Calculations on the initial uptake of MoO2Cl2 after the inhibitor (dimethylamino)trimethylsilane (100 Pa; a layer with a one-molecule gap in each cell wherever it stays) on TiN(111), with a full layer of NH in the places of the next N versus amorphous HfO2 with 6.7 OH per nm² (at 10 Pa precursor) with transition-state theory on optB88-vdW//r2SCAN+rVV10 (no better than guessing on published processes) (remark: r2SCAN+rVV10 missed its lab check on sticking probabilities; first steps on ideal surfaces, not a film's selectivity; one patch of a glass that a learned potential made; the limits are for a further step that takes 1 s or no time; this approach missed its lab check on selectivity) yield a lower limit of log10 of the uptake rate on NH-covered TiN over that on HfO2 (250 °C) of -6.3 and a upper limit of log10 of the uptake rate on NH-covered TiN over that on HfO2 (250 °C) of -2.3.